DFT results

amorphous Ga-Zn mixed oxide with a molar Ga-to-Zn ratio of 5:1, Ga atom (bonded to 4 O; 3.41 Å from the defect) at an O vacancy with one H 2.2 Å away (charge -1; as H on metal; the missing O was bonded to 2 Ga and 1 Zn; the metals nearest to the vacant site are Ga at 1.6 Å, Ga at 1.7 Å, Zn at 2.4 Å, Ga at 3.0 Å and Ga at 3.1 Å) by r2SCAN (remark: such values missed their lab check; a learned potential made the glass; metals trap two of the electrons) → C_Q(⁷¹Ga) 10.9 MHz, EFG asymmetry parameter η 0.70
amorphous Ga2O3, Ga atom (bonded to 4 O; 3.55 Å from the defect) at an O vacancy holding two H (charge +2; as one H on metal and a hydroxyl; the missing O was bonded to 3 Ga; nearest metals Ga at 1.7 Å, Ga at 2.1 Å, Ga at 2.9 Å, Ga at 3.3 Å and Ga at 3.4 Å) by r2SCAN (remark: such values missed their lab check; a learned potential made the glass) → C_Q(⁷¹Ga) -14.4 MHz, EFG asymmetry parameter η 0.54